Simulation summary

Task: estimate the LDA result for rhombohedral Fe1 Nb2 Pt3 (No. 166) (remark: not the ground state; doubtful: it includes the strain energy of another functional's geometry).
Answer: formation energy -0.29 eV atom⁻¹

Q: What does LDA give for Ni?
A: The incompressibility is 255 GPa.
When it is measured, the bulk modulus is 183 GPa (isothermal).